[DD-PBE0 on HSE06 geometries] 3C-SiC in F4̄3m, Au(Si) center, 3C polytype, charge -2, spin 1/2, about Cs symmetry, nucleus: Si with 4 C at 1.82 to 1.90 Å, 1.82 Å from the atom with the most spin: site spin magnetisation (Voronoi-cell integration) = 0.001 electrons